DFT-r2SCAN gives MoPt2Ge3 (Pmc21) a theoretical band gap of 0.00 eV.
DFT-PBEsol predicts that the (100) surface of RuCoNi (C2/m) (20.9 Å film) has a surface energy of 2.72 J/m2.
DFT-PBEsol predicts that Ge on a lattice site in fcc Ir (Fm-3m, No. 225) (site fraction 1/27) has a substitution energy of 0.52 eV.
rVV10 predicts that the (101) face of MgSc$_{4}$Zr (P4/mmm, No. 123) (12.4-Å-thick slab) has a density of states within about 0.2 eV of the Fermi level of 1.639 states/eV per atom.
rVV10 gives a Hg-on-Ag substitution in AgS$_{2}$ (Fmmm, No. 69) (site fraction 1/10) a substitution energy of 0.58 eV.
r²SCAN+SOC gives orthorhombic PtGe a density of states within about 0.2 eV of the Fermi level of 0.244 states/eV per atom.
r²SCAN+D3(BJ) predicts that a neutral Ca vacancy (8-fold site) in Ca$_{3}$Cu$_{2}$O$_{4}$Br$_{2}$ (I4/mmm, No. 139) (calculated in a cell of 33 atoms) has a mean outward shift of the defect site's first shell of neighbours of 0.109 Å and a largest shift of a host atom of 0.240 Å.
PET-OMat-S (machine-learned potential) predicts that Mn$_{4}$Ru$_{4}$Rh$_{4}$SiGe$_{3}$ (P-43m, No. 215) has a volume of 13.6 Å³/atom.